Simulation summary

A 2D sheet of cobalt(II) selenide (bilayer, 180° twist, Se on top of Co) was studied in LDA, where its E_vac − EF equals 4.39 eV.
Within LAK, a 2D sheet of GaInSSe2 (bilayer, 180° twist, Se on top of Ga) (remark: doubtful: the k-mesh, or the interpolation on it, may be too coarse) is found to have an E_vac − EF of 3.70 eV.